Simulation summary

We ran DFT-r2SCAN on Al7Ru2Nb3 (space group Fmmm, no. 69) (-1.5% biaxial strain in the (100) plane) and found that its electronic DOS in a window of about ±0.4 eV centered on the Fermi energy is 0.646 states/eV per atom, its E_strained − E_unstrained is 7.406 meV/atom and its average in-plane stress (tensile positive) is -4.872 GPa.
We ran DFT-PBEsol on HfNb3O8 (space group C222, no. 21) (remark: doubtful) and found that its electronic DOS in a window of about ±0.4 eV centered on the Fermi energy is 0.391 states/eV per atom.
We ran DFT-PBE on PdFe2Ru (space group P4/mmm, no. 123) (remark: doubtful) and found that its electronic DOS in a window of about ±0.4 eV centered on the Fermi energy is 1.236 states/eV per atom and its largest atomic spin magnetic moment is 2.985 μB.
When ReMoS4 (space group Pmma, no. 51) is calculated with DFT-r2SCAN, the electronic DOS in a window of about ±0.4 eV centered on the Fermi energy is 0.395 states/eV per atom.
We ran DFT-r2SCAN on Co6YGe6 (space group P6/mmm, no. 191) (on the lattice of ScCo6Ge6) and found that its electronic DOS in a window of about ±0.4 eV centered on the Fermi energy is 0.521 states/eV per atom.
We ran r²SCAN+D3(BJ) on ZrAl4C4 (space group P-3m1, no. 164) (+1.5% shear strain between [11-20] and [0001]) and found that its electronic DOS in a window of about ±0.4 eV centered on the Fermi energy is 0.104 states/eV per atom.
We ran WC on LiAlFe4Se8 (space group F-43m) and found that its electronic DOS in a window of about ±0.4 eV centered on the Fermi energy is 0.794 states/eV per atom, its spin polarization near EF is -66.94 % and its largest atomic spin magnetic moment is 1.032 μB.
We ran DFT-r2SCAN on Ag3Ir3Mo2W4 (space group Pm, no. 6) (-1% biaxial strain in the (001) plane) and found that its electronic DOS in a window of about ±0.4 eV centered on the Fermi energy is 0.599 states/eV per atom, its E_strained − E_unstrained is 5.191 meV/atom and its average in-plane stress (tensile positive) is -5.249 GPa.